Relaxed structures from a DFT study of In on Ga's site at the P core of the 90° Shockley partial in GaP (F-43m)

They can include metastable forms and reference structures, such as a clean host or a free molecule. Learned potentials proposed many of the starting structures, and made any amorphous part.

The defect in the dipole's cell (Ga287InP288, charge +2), relaxed in r2SCAN:
576
Lattice="18.8726 -18.9398 0.0166 21.1277 18.9398 -0.0294 0 0 15.4207" pbc="T T T"
Ga 21.853 -15.369 0.01
P 15.077 -13.011 0.01
Ga 17.308 -12.218 0.009
P 17.279 -9.852 0.007
P 10.552 -9.838 0.009
Ga 19.509 -9.068 0.005
P 19.544 -6.704 0.005
P 26.159 -6.715 0.002
Ga 28.377 -5.961 0.021
Ga 8.266 -5.889 0.014
Ga 15.1 -5.904 0.001
Ga 21.772 -5.914 0.002
P 28.439 -3.595 0.016
P 8.181 -3.522 0.013
P 15.219 -3.54 0
P 21.89 -3.549 -0.001
Ga 3.663 -2.762 0.009
Ga 17.491 -2.759 0.002
P 3.329 -0.402 0.047
P 17.816 -0.407 0.002
Ga 1.067 0.404 0
P 20.329 2.761 -0.005
P 13.798 2.893 -0.004
Ga 16.005 3.612 -0.003
Ga 22.571 3.564 -0.009
P 22.681 5.923 -0.003
P 29.429 5.863 0.031
P 16.07 5.951 0.006
Ga 18.28 6.724 -0.002
Ga 24.923 6.701 0.001
Ga 31.668 6.717 -0.016
P 11.671 9.057 -0.008
P 18.297 9.075 0.002
P 24.957 9.069 -0.003
Ga 13.881 9.818 0.028
Ga 20.509 9.866 -0.007
Ga 27.193 9.858 0.008
P 20.469 12.227 -0.012
P 27.167 12.23 -0.008
Ga 16.052 12.947 -0.006
Ga 22.684 13.016 -0.014
P 22.575 15.379 -0.026
Ga 18.135 16.139 -0.026
Ga 7.585 0.42 0.063
Ga 29.373 3.471 0.066
P 13.854 12.163 0.069
Ga 30.662 -2.893 0.224
Ga 13.407 0.596 0.202
P 31.269 -0.598 0.753
Ga 11.124 0.604 1.34
P 33.341 -0.588 1.638
P 11.764 -3.437 1.801
P 10.551 2.845 1.834
P 16.335 -16.172 1.93
Ga 18.55 -15.369 1.935
P 18.432 -13.011 1.934
P 25.044 -12.976 1.916
Ga 13.93 -12.224 1.938
Ga 20.647 -12.22 1.932
P 20.613 -9.861 1.93
P 27.221 -9.853 1.918
P 13.921 -9.844 1.933
Ga 16.164 -9.058 1.937
Ga 22.826 -9.069 1.931
Ga 29.442 -9.132 1.93
P 29.434 -6.8 1.936
P 16.199 -6.688 1.941
P 22.853 -6.712 1.929
P 9.448 -6.636 1.938
Ga 18.446 -5.912 1.935
Ga 25.069 -5.941 1.927
Ga 11.707 -5.83 1.879
P 25.155 -3.582 1.921
P 4.827 -3.536 1.945
P 18.567 -3.547 1.938
Ga 33.756 -2.914 1.932
Ga 27.367 -2.838 1.935
Ga 14.108 -2.715 1.907
Ga 20.816 -2.749 1.925
P 27.672 -0.483 1.865
P 21.133 -0.396 1.904
Ga 16.811 0.415 1.942
Ga 23.4 0.406 1.856
Ga 37.769 0.41 1.885
P 4.079 2.767 1.92
P 17.034 2.769 1.926
P 23.686 2.758 1.909
In 32.806 3.41 1.914
Ga 25.966 3.522 1.919
Ga 6.241 3.623 1.89
Ga 19.256 3.563 1.924
Ga 12.718 3.684 1.909
P 19.359 5.92 1.926
P 26.051 5.895 1.923
P 12.764 6.005 1.928
P 32.792 5.962 1.917
Ga 14.983 6.724 1.935
Ga 21.581 6.717 1.925
Ga 8.367 6.753 1.877
P 21.615 9.079 1.923
P 28.334 9.061 1.937
Ga 17.192 9.847 1.931
Ga 23.841 9.869 1.923
P 17.153 12.199 1.93
P 23.814 12.236 1.917
Ga 19.353 12.998 1.918
Ga 26.041 13.035 1.922
P 19.243 15.356 1.904
Ga 21.435 16.166 1.9
P 21.132 18.529 1.896
Ga 9.437 -9.033 1.951
Ga 31.63 -6.05 2.04
Ga 7.056 -2.704 1.976
P 14.59 -0.386 1.979
Ga 4.44 0.415 1.972
Ga 28.308 6.669 1.964
P 14.987 9.063 1.95
P 6.734 -0.343 2.094
P 30.344 2.609 2.065
P 31.591 -3.712 2.174
Ga 29.818 0.322 2.372
P 11.319 -0.361 3.568
Ga 34.335 0.365 3.741
Ga 26.116 -9.108 3.849
P 12.814 -6.632 3.838
Ga 24.111 -2.769 3.847
Ga 10.735 -2.668 3.779
P 24.377 -0.412 3.821
P 36.625 -0.425 3.759
Ga 1.082 0.408 3.839
Ga 26.585 0.378 3.751
P 13.747 2.78 3.821
P 20.338 2.762 3.848
P 7.292 2.89 3.837
Ga 22.583 3.559 3.841
Ga 36.338 3.554 3.838
Ga 9.482 3.681 3.781
P 22.692 5.924 3.847
P 9.469 6.01 3.8
Ga 24.934 6.71 3.849
P 24.976 9.086 3.847
P 20.462 12.215 3.846
P 27.219 12.283 3.845
Ga 22.674 13.007 3.842
P 22.56 15.369 3.831
Ga 18.135 16.16 3.825
P 19.659 -16.174 3.862
Ga 21.857 -15.368 3.863
P 15.074 -13.021 3.86
P 21.748 -13.015 3.86
Ga 17.307 -12.226 3.86
Ga 23.948 -12.221 3.856
P 17.281 -9.861 3.86
P 23.909 -9.873 3.857
P 10.553 -9.847 3.883
Ga 19.51 -9.074 3.859
Ga 12.794 -9.027 3.857
P 26.116 -6.771 3.855
P 19.546 -6.711 3.858
Ga 28.336 -6.09 3.863
Ga 15.081 -5.878 3.866
Ga 21.771 -5.917 3.855
Ga 8.334 -5.791 3.872
P 28.325 -3.771 3.851
P 21.886 -3.556 3.852
P 34.846 -3.619 3.875
P 15.173 -3.504 3.874
P 8.353 -3.373 3.872
Ga 3.64 -2.772 3.862
Ga 17.466 -2.743 3.862
P 3.319 -0.41 3.861
P 17.803 -0.392 3.9
Ga 13.534 0.415 3.902
Ga 20.07 0.408 3.856
P 27.04 2.711 3.882
P 34.127 2.699 3.936
Ga 15.958 3.56 3.851
P 16.047 5.915 3.86
P 29.424 5.856 3.918
Ga 18.262 6.7 3.853
Ga 31.67 6.704 3.868
Ga 11.675 6.758 3.852
P 11.667 9.088 3.858
P 18.288 9.056 3.854
Ga 13.889 9.81 3.885
Ga 20.499 9.855 3.851
Ga 27.216 9.892 3.857
P 13.871 12.144 3.925
Ga 16.053 12.963 3.863
Ga 29.356 3.465 4.003
Ga 30.442 -2.927 4.105
Ga 7.706 0.59 4.065
P 29.868 -0.623 4.648
Ga 9.984 0.602 5.204
P 27.793 -0.611 5.514
P 33.421 -0.484 5.696
Ga 37.743 0.402 5.701
P 10.526 2.844 5.69
Ga 12.729 3.602 5.748
Ga 8.372 6.746 5.743
P 21.134 18.537 5.731
P 16.334 -16.176 5.794
Ga 18.549 -15.375 5.795
P 18.426 -13.016 5.791
P 25.044 -12.975 5.794
Ga 13.949 -12.217 5.788
Ga 20.642 -12.225 5.79
P 20.608 -9.866 5.789
P 27.222 -9.855 5.778
P 13.927 -9.843 5.779
Ga 16.168 -9.062 5.785
Ga 22.82 -9.075 5.783
Ga 29.437 -9.115 5.804
Ga 9.434 -9.029 5.807
P 29.43 -6.781 5.811
P 16.205 -6.695 5.781
P 22.844 -6.721 5.785
P 9.447 -6.635 5.801
Ga 25.06 -5.963 5.784
Ga 18.449 -5.915 5.784
Ga 11.704 -5.83 5.784
P 4.808 -3.558 5.782
P 18.572 -3.552 5.781
P 25.128 -3.61 5.782
P 11.756 -3.432 5.783
Ga 27.338 -2.919 5.762
Ga 20.819 -2.754 5.78
Ga 33.734 -2.845 5.792
Ga 7.03 -2.723 5.782
Ga 14.078 -2.692 5.825
P 21.131 -0.401 5.783
Ga 4.318 0.42 5.804
Ga 16.69 0.412 5.829
Ga 23.368 0.416 5.766
P 4.074 2.776 5.777
P 17.02 2.761 5.782
P 23.662 2.766 5.781
Ga 25.923 3.549 5.782
Ga 32.929 3.538 5.83
Ga 6.248 3.623 5.789
Ga 19.251 3.553 5.775
P 12.754 5.947 5.766
P 19.356 5.914 5.779
P 26.039 5.914 5.785
P 32.844 5.907 5.779
Ga 14.967 6.706 5.789
Ga 21.581 6.708 5.775
Ga 28.294 6.694 5.819
P 14.982 9.049 5.809
P 21.613 9.07 5.776
P 28.328 9.078 5.793
Ga 17.19 9.832 5.782
Ga 23.84 9.858 5.775
P 17.158 12.183 5.78
P 23.807 12.224 5.768
Ga 19.351 13.004 5.772
Ga 26.034 13.018 5.767
P 19.242 15.367 5.758
Ga 21.436 16.172 5.757
Ga 31.637 -6.047 5.866
P 6.531 -0.392 5.855
P 14.386 -0.336 5.939
P 30.686 2.7 5.922
P 31.604 -3.708 5.95
Ga 31.283 0.404 6.225
P 9.793 -0.384 7.42
Ga 10.411 -2.692 7.628
P 24.534 -0.408 7.63
Ga 26.844 0.387 7.582
Ga 34.538 0.367 7.57
Ga 9.492 3.648 7.633
P 19.661 -16.175 7.72
Ga 21.858 -15.368 7.723
P 15.076 -13.015 7.719
P 21.754 -13.01 7.717
Ga 17.307 -12.221 7.72
Ga 23.947 -12.185 7.711
P 10.558 -9.862 7.73
P 17.277 -9.855 7.717
P 23.924 -9.837 7.712
Ga 12.8 -9.058 7.711
Ga 19.507 -9.069 7.716
Ga 26.138 -9.067 7.705
P 12.839 -6.676 7.692
P 19.543 -6.705 7.716
P 26.159 -6.715 7.713
Ga 28.376 -5.961 7.732
Ga 8.265 -5.887 7.728
Ga 15.098 -5.908 7.713
Ga 21.772 -5.914 7.713
P 34.838 -3.651 7.704
P 28.438 -3.595 7.727
P 8.18 -3.521 7.725
P 15.218 -3.543 7.711
P 21.891 -3.549 7.71
Ga 3.663 -2.762 7.72
Ga 17.49 -2.76 7.713
Ga 24.123 -2.755 7.703
P 17.814 -0.408 7.714
P 36.748 -0.423 7.656
Ga 1.069 0.404 7.714
Ga 20.053 0.408 7.698
P 27.105 2.732 7.674
P 34.087 2.709 7.727
P 7.336 2.788 7.695
P 20.326 2.761 7.708
P 13.797 2.893 7.705
Ga 16.004 3.612 7.707
Ga 22.568 3.564 7.707
Ga 36.314 3.563 7.697
P 22.681 5.923 7.708
P 29.431 5.86 7.742
P 9.464 5.98 7.665
P 16.07 5.951 7.716
Ga 11.676 6.723 7.693
Ga 18.279 6.724 7.708
Ga 24.922 6.703 7.713
Ga 31.677 6.683 7.708
P 11.671 9.056 7.702
P 18.297 9.075 7.712
P 24.956 9.069 7.709
Ga 13.881 9.817 7.738
Ga 20.508 9.867 7.704
Ga 27.192 9.858 7.72
P 20.469 12.227 7.7
P 27.167 12.23 7.704
Ga 16.053 12.942 7.704
Ga 22.683 13.017 7.696
P 22.575 15.38 7.686
Ga 18.128 16.148 7.687
P 3.329 -0.402 7.759
Ga 7.585 0.421 7.772
Ga 29.414 3.47 7.796
P 13.854 12.161 7.78
Ga 30.66 -2.895 7.935
Ga 13.407 0.596 7.912
P 31.263 -0.602 8.459
Ga 11.124 0.605 9.049
P 33.331 -0.606 9.348
P 11.763 -3.438 9.512
P 10.55 2.845 9.544
P 16.336 -16.171 9.64
Ga 18.551 -15.367 9.645
P 18.433 -13.011 9.644
P 25.045 -12.975 9.626
Ga 13.914 -12.257 9.648
Ga 20.648 -12.219 9.643
P 13.91 -9.869 9.644
P 20.614 -9.86 9.641
P 27.221 -9.854 9.628
Ga 16.154 -9.073 9.647
Ga 22.827 -9.066 9.641
Ga 29.441 -9.134 9.641
P 29.433 -6.802 9.647
P 22.856 -6.71 9.639
P 9.449 -6.641 9.648
Ga 18.442 -5.917 9.645
Ga 25.073 -5.936 9.637
Ga 11.706 -5.833 9.589
P 18.566 -3.55 9.649
P 25.164 -3.574 9.632
Ga 33.752 -2.927 9.642
Ga 20.816 -2.751 9.635
Ga 27.378 -2.824 9.647
Ga 14.107 -2.717 9.618
P 27.702 -0.463 9.576
P 21.134 -0.397 9.615
Ga 23.402 0.407 9.566
Ga 37.766 0.411 9.597
P 4.084 2.767 9.63
P 17.031 2.769 9.637
P 23.691 2.758 9.62
Ga 32.839 3.431 9.638
Ga 25.975 3.521 9.628
Ga 6.246 3.623 9.6
Ga 19.252 3.563 9.635
Ga 12.717 3.684 9.619
P 32.793 5.835 9.628
P 19.357 5.921 9.636
P 26.053 5.894 9.633
P 12.764 6.004 9.638
Ga 14.983 6.723 9.645
Ga 21.58 6.717 9.635
Ga 8.368 6.752 9.588
P 21.613 9.079 9.634
P 28.334 9.06 9.647
Ga 17.192 9.845 9.642
Ga 23.839 9.87 9.634
P 17.154 12.197 9.64
P 23.813 12.236 9.627
Ga 19.351 13.001 9.628
Ga 26.041 13.035 9.632
P 19.241 15.361 9.614
Ga 21.434 16.166 9.611
P 21.129 18.53 9.607
Ga 9.439 -9.04 9.661
P 16.194 -6.698 9.651
P 4.827 -3.536 9.655
Ga 7.056 -2.703 9.687
P 14.588 -0.387 9.69
Ga 4.442 0.416 9.682
Ga 16.809 0.415 9.652
Ga 28.31 6.668 9.674
P 14.987 9.062 9.661
Ga 31.629 -6.055 9.75
P 6.736 -0.342 9.803
P 30.489 2.652 9.775
P 31.587 -3.718 9.884
Ga 29.857 0.363 10.086
P 11.317 -0.361 11.279
Ga 34.302 0.382 11.419
P 12.813 -6.638 11.547
Ga 10.734 -2.668 11.489
P 24.384 -0.41 11.529
P 36.607 -0.416 11.465
Ga 1.085 0.408 11.548
Ga 26.594 0.383 11.455
P 34.059 2.732 11.526
P 13.746 2.78 11.531
P 7.294 2.89 11.548
Ga 22.581 3.559 11.548
Ga 36.31 3.551 11.53
Ga 9.483 3.681 11.492
P 9.469 6.009 11.511
P 22.56 15.369 11.54
Ga 18.129 16.168 11.533
P 19.667 -16.174 11.567
Ga 21.863 -15.366 11.571
P 15.072 -13.026 11.571
P 21.749 -13.014 11.57
Ga 17.305 -12.229 11.57
Ga 23.949 -12.22 11.566
P 10.558 -9.87 11.582
P 17.279 -9.864 11.57
P 23.91 -9.871 11.567
Ga 19.508 -9.075 11.569
Ga 26.117 -9.107 11.559
Ga 12.792 -9.035 11.565
P 26.117 -6.769 11.565
P 19.546 -6.712 11.568
Ga 28.337 -6.088 11.573
Ga 15.079 -5.882 11.575
Ga 21.771 -5.917 11.565
Ga 8.333 -5.79 11.579
P 28.328 -3.769 11.561
P 21.888 -3.556 11.561
P 34.846 -3.625 11.583
P 15.172 -3.507 11.584
P 8.352 -3.372 11.581
Ga 3.64 -2.773 11.572
Ga 24.114 -2.768 11.556
Ga 17.465 -2.745 11.572
P 3.321 -0.41 11.571
P 17.802 -0.393 11.609
Ga 13.532 0.415 11.612
Ga 20.069 0.407 11.565
P 27.069 2.712 11.58
P 20.336 2.762 11.557
Ga 15.957 3.56 11.562
P 16.047 5.914 11.571
P 22.692 5.924 11.556
P 29.426 5.855 11.628
Ga 18.261 6.7 11.564
Ga 24.934 6.711 11.557
Ga 31.679 6.671 11.565
Ga 11.675 6.757 11.563
P 11.667 9.086 11.568
P 18.287 9.056 11.566
P 24.974 9.086 11.557
Ga 13.889 9.808 11.596
Ga 20.498 9.855 11.561
Ga 27.215 9.892 11.566
P 13.871 12.142 11.636
P 20.462 12.215 11.555
P 27.218 12.283 11.554
Ga 16.054 12.959 11.573
Ga 22.674 13.007 11.552
Ga 29.4 3.465 11.695
Ga 30.443 -2.923 11.814
Ga 7.706 0.591 11.774
P 29.873 -0.615 12.358
Ga 9.986 0.602 12.918
P 27.795 -0.608 13.222
P 33.416 -0.486 13.384
Ga 37.742 0.4 13.402
P 10.526 2.844 13.402
P 21.134 18.537 13.436
P 16.336 -16.177 13.478
Ga 18.55 -15.375 13.49
P 18.426 -13.016 13.5
P 25.045 -12.975 13.504
Ga 13.95 -12.217 13.499
Ga 20.642 -12.225 13.499
P 20.608 -9.866 13.498
P 27.222 -9.855 13.488
P 13.927 -9.843 13.489
Ga 16.168 -9.062 13.496
Ga 22.821 -9.075 13.493
Ga 29.437 -9.115 13.514
Ga 9.434 -9.029 13.502
P 29.43 -6.781 13.521
P 16.205 -6.695 13.491
P 22.845 -6.721 13.495
P 9.447 -6.635 13.504
Ga 25.061 -5.961 13.494
Ga 18.449 -5.915 13.493
Ga 11.704 -5.83 13.492
P 4.809 -3.558 13.492
P 18.572 -3.552 13.49
P 25.13 -3.609 13.492
P 11.756 -3.433 13.492
Ga 27.341 -2.916 13.472
Ga 20.82 -2.754 13.489
Ga 33.732 -2.845 13.492
Ga 7.03 -2.724 13.492
Ga 14.078 -2.692 13.534
P 21.131 -0.401 13.491
Ga 4.319 0.42 13.513
Ga 16.689 0.412 13.538
Ga 23.368 0.416 13.471
P 4.075 2.776 13.487
P 17.02 2.761 13.492
P 23.663 2.766 13.483
Ga 25.926 3.549 13.473
Ga 32.931 3.537 13.48
Ga 6.249 3.623 13.5
Ga 12.729 3.603 13.46
Ga 19.251 3.553 13.485
P 12.754 5.947 13.477
P 19.356 5.914 13.49
P 26.039 5.914 13.492
P 32.845 5.907 13.49
Ga 8.372 6.746 13.454
Ga 14.967 6.706 13.5
Ga 21.581 6.708 13.485
Ga 28.294 6.694 13.528
P 14.982 9.049 13.52
P 21.613 9.07 13.486
P 28.328 9.078 13.5
Ga 17.19 9.833 13.494
Ga 23.84 9.858 13.485
P 17.158 12.183 13.492
P 23.808 12.224 13.478
Ga 19.351 13.003 13.48
Ga 26.034 13.018 13.477
P 19.242 15.366 13.463
Ga 21.436 16.172 13.466
Ga 31.636 -6.047 13.576
P 6.533 -0.393 13.565
P 14.386 -0.336 13.648
P 30.69 2.702 13.638
P 31.602 -3.708 13.66
Ga 31.286 0.405 13.94
P 9.792 -0.384 15.132
Ga 34.557 0.337 15.25
Ga 10.411 -2.693 15.338
P 24.528 -0.409 15.338
Ga 26.835 0.383 15.288
P 34.16 2.672 15.312
Ga 9.491 3.648 15.345
P 19.654 -16.175 15.425
P 21.753 -13.011 15.427
Ga 23.947 -12.185 15.421
P 23.924 -9.838 15.422
Ga 12.802 -9.05 15.419
Ga 26.138 -9.067 15.415
P 12.84 -6.67 15.4
P 34.837 -3.645 15.411
Ga 24.12 -2.757 15.412
P 36.763 -0.436 15.361
Ga 20.055 0.408 15.406
P 27.079 2.731 15.374
P 7.335 2.787 15.407
Ga 36.346 3.566 15.386
P 9.464 5.98 15.375
Ga 11.676 6.724 15.404
